{"formula": "Ga3Al3NAs5", "sg": "Pmm2", "xc": "DFT-LDA", "ΔH_f [eV per atom]": -0.36}
{"formula": "Cs2Cu2Br5I", "sg": "Fmm2", "xc": "PET-OMat-S (machine-learned potential)", "ΔH_f [eV per atom]": -1.03}